Calculated properties

With DFT (LDA), we obtain for InBi4Se7 (P-3m1) (remark: doubtful: it includes the strain energy of another functional's geometry) an enthalpy of formation of -0.32 eV atom⁻¹.
With PET-OMat-S (machine-learned potential), we obtain for ZrTi3C2Se2 (P3m1) an enthalpy of formation of -1.11 eV atom⁻¹.
With DFT-r2SCAN, we obtain for MgCuSSe (R3m) an enthalpy of formation of -0.80 eV atom⁻¹.
Calculations on Rh3CuAl2 (P3m1) with DFT-r2SCAN yield an enthalpy of formation of -0.43 eV atom⁻¹.
With MACE-MPA-0 (machine-learned potential), we obtain for BaPb3O4 (P-62c) an enthalpy of formation of -1.63 eV atom⁻¹.
With DFT-HSE06, we obtain for MgSnS3 (C2/c) (remark: doubtful: it includes the strain energy of another functional's geometry) an enthalpy of formation of -0.81 eV atom⁻¹.
Calculations on RuGe2 (Cmce) with DFT-PBEsol yield an enthalpy of formation of -0.14 eV atom⁻¹.
Calculations on C28H18N6 (P-1) with r2SCAN+D3(BJ) yield an enthalpy of formation of 0.04 eV atom⁻¹.
Calculations on Sn2ZrS4Se2 (C2/m) with rVV10 yield an enthalpy of formation of -0.74 eV atom⁻¹.
Calculations on Sc2TaCo (Imm2) with DFT-r2SCAN yield an enthalpy of formation of 0.00 eV atom⁻¹.
With DFT-r2SCAN, we obtain for FeTi2Te4 (C2/m) (remark: doubtful: it includes the strain energy of another functional's geometry) an enthalpy of formation of -0.48 eV atom⁻¹.
With DFT (LDA), we obtain for W2AuSe4 (Fd-3m) an enthalpy of formation of 0.08 eV atom⁻¹.